DFT results

| Compound | Space group | Case | Method | Remark | Result |
|---|---|---|---|---|---|
| (11-20)-oriented CoAgCu surface | P3m1 | 5.3 Å thick | PBEsol | not the ground state | mean distance to the closest neighbouring atom 2.410 Å; z_max − z_min of the slab's atomic positions 4.311 Å; minimum interatomic distance 2.232 Å |
| CaAl2Si2 | P-3m1 | (11-20) surface, 8.3 Å film | PBEsol | - | mean distance to the closest neighbouring atom 2.567 Å; z_max − z_min of the slab's atomic positions 6.527 Å; minimum interatomic distance 2.447 Å |
| PdNiSi2 | P21/m | (001) surface, 5.8 Å film | PBEsol | - | mean distance to the closest neighbouring atom 2.303 Å; z_max − z_min of the slab's atomic positions 4.660 Å; minimum interatomic distance 2.262 Å |
| (10-10)-oriented wurtzite aluminium phosphide surface | - | 16.6 Å thick | LDA | - | mean distance to the closest neighbouring atom 2.328 Å; z_max − z_min of the slab's atomic positions 14.81 Å; minimum interatomic distance 2.244 Å |
| titania(B) | - | (001) surface, 19.0 Å thick | PBE | - | mean distance to the closest neighbouring atom 1.866 Å; z_max − z_min of the slab's atomic positions 17.37 Å; minimum interatomic distance 1.774 Å |
| GeSe2 | I-42d | (110) surface, 12.8 Å film | PBE | - | mean distance to the closest neighbouring atom 2.346 Å; z_max − z_min of the slab's atomic positions 12.94 Å; minimum interatomic distance 2.178 Å |
| B2 PdCu | Pm-3m | (110) surface, 12.8 Å film | PBE | - | mean distance to the closest neighbouring atom 2.598 Å; z_max − z_min of the slab's atomic positions 10.62 Å; minimum interatomic distance 2.585 Å |
| PtTe | R-3m | sheet, 2 layers | rev-vdW-DF2 | - | mean distance to the closest neighbouring atom 2.620 Å; thickness d from the bottommost to the topmost atom 10.77 Å; average spacing between neighboring layers 6.747 Å |
| (100)-oriented NbCr3C4 surface | C2/m | 9.6 Å thick | PBE | - | mean distance to the closest neighbouring atom 1.935 Å; z_max − z_min of the slab's atomic positions 8.935 Å; minimum interatomic distance 1.756 Å |
| (001)-oriented rock salt calcium selenide surface | - | 11.9 Å thick | PBE | - | mean distance to the closest neighbouring atom 2.941 Å; z_max − z_min of the slab's atomic positions 9.043 Å; minimum interatomic distance 2.902 Å |
| zinc-blende ZnSe | F-43m | (110) surface, 12.0 Å film | r²SCAN | - | mean distance to the closest neighbouring atom 2.414 Å; z_max − z_min of the slab's atomic positions 10.37 Å; minimum interatomic distance 2.384 Å |
| Na4SnS4 (sodium tetrathiostannate) | P-421c | (001) surface, 10.5 Å thick | PBE | - | mean distance to the closest neighbouring atom 2.594 Å; z_max − z_min of the slab's atomic positions 9.553 Å; minimum interatomic distance 2.404 Å |
| fcc Ir | Fm-3m | (110) surface, 6.8 Å film | PBE | - | mean distance to the closest neighbouring atom 2.612 Å; z_max − z_min of the slab's atomic positions 5.195 Å; minimum interatomic distance 2.597 Å |
| NiSi (nickel monosilicide) | Pmmn | (001) surface, 9.4 Å thick | PBEsol | - | mean distance to the closest neighbouring atom 2.337 Å; z_max − z_min of the slab's atomic positions 7.870 Å; minimum interatomic distance 2.336 Å |
| (001)-oriented ZrVP surface | Pnma | 11.7 Å thick | PBEsol | - | mean distance to the closest neighbouring atom 2.483 Å; z_max − z_min of the slab's atomic positions 10.29 Å; minimum interatomic distance 2.395 Å |
| (110)-oriented NbNiSi surface | F-43m | 9.8 Å thick | LDA | - | mean distance to the closest neighbouring atom 2.353 Å; z_max − z_min of the slab's atomic positions 8.078 Å; minimum interatomic distance 2.283 Å |
| (11-20)-oriented SrCdAlSi2 surface | P3m1 | 6.5 Å thick | PBE | - | mean distance to the closest neighbouring atom 2.614 Å; z_max − z_min of the slab's atomic positions 5.182 Å; minimum interatomic distance 2.458 Å |
| hcp Mg | P63/mmc | (0001) surface, 15.5 Å film | PBEsol | - | mean distance to the closest neighbouring atom 3.167 Å; z_max − z_min of the slab's atomic positions 12.95 Å; minimum interatomic distance 3.162 Å |
| ordered In0.75Ga0.25Se | Pm | sheet, 2 monolayers | PBE+D3(BJ) | - | mean distance to the closest neighbouring atom 2.589 Å; thickness d from the bottommost to the topmost atom 13.61 Å; average spacing between neighboring layers 8.245 Å |
| (001)-oriented MnFe6 surface | C2/m | 16.9 Å thick | PBE | doubtful | mean distance to the closest neighbouring atom 2.452 Å; z_max − z_min of the slab's atomic positions 16.21 Å; minimum interatomic distance 2.430 Å |
| (100)-oriented In5N2P2As surface | I-4m2 | 3.9 Å thick | PBEsol | - | mean distance to the closest neighbouring atom 2.251 Å; z_max − z_min of the slab's atomic positions 8.544 Å; minimum interatomic distance 2.057 Å |
| (11-20)-oriented CuPt-ordered GaP0.5As0.5 surface | R3m | 6.0 Å thick | PBE | - | mean distance to the closest neighbouring atom 2.394 Å; z_max − z_min of the slab's atomic positions 4.564 Å; minimum interatomic distance 2.346 Å |
| rock-salt ScS | Fm-3m | (110) surface, 9.1 Å film | r²SCAN | - | mean distance to the closest neighbouring atom 2.532 Å; z_max − z_min of the slab's atomic positions 7.545 Å; minimum interatomic distance 2.451 Å |
| (100)-oriented anti-Ruddlesden-Popper Ca4P2O surface | - | 9.0 Å thick | r²SCAN | - | mean distance to the closest neighbouring atom 2.523 Å; z_max − z_min of the slab's atomic positions 7.153 Å; minimum interatomic distance 2.243 Å |